DFT results

stephanite (Ag5SbS4), free carriers (electrons)
functional: r2SCAN with spin–orbit coupling
remark: The undoped crystal's own electrons and holes change the coefficient by 10 μV/K or more up to 10¹⁸ per cm³ at 900 K, and the second set's often at heavier doping and lower temperature too. Those values hang on the gap, and on giving electrons and holes the same relaxation time. r2SCAN usually makes a gap too narrow. HSE06 gives these bands a gap of 1.54 eV
S at carrier concentration 1e+18 cm⁻³ and T = 600 K: -448 μV/K
S at carrier concentration 1e+19 cm⁻³ and T = 600 K: -261 μV/K
S at carrier concentration 1e+20 cm⁻³ and T = 600 K: -129 μV/K
S at carrier concentration 1e+21 cm⁻³ and T = 600 K: -56 μV/K

BaAg2MgV2O8 (P-3, #147), mobile holes (h⁺)
functional: HSE06 with spin–orbit coupling
S at carrier concentration 1e+18 cm⁻³ and T = 600 K: 842 μV/K
S at carrier concentration 1e+19 cm⁻³ and T = 600 K: 643 μV/K
S at carrier concentration 1e+20 cm⁻³ and T = 600 K: 445 μV/K
S at carrier concentration 1e+21 cm⁻³ and T = 600 K: 245 μV/K